First-principles data

Task: estimate the DFT-r2SCAN result for V on Cu's site in amorphous Cu50Zr50 (mean over sites) (remark: this method missed its lab check; a learned potential made the glass; only 1 site gave a value; sites were chosen for an easy hop of the host's atom).
Answer: difference in vacancy-mediated diffusion activation energy from Cu self-diffusion, taken as barrier difference less vacancy binding energy -0.58 eV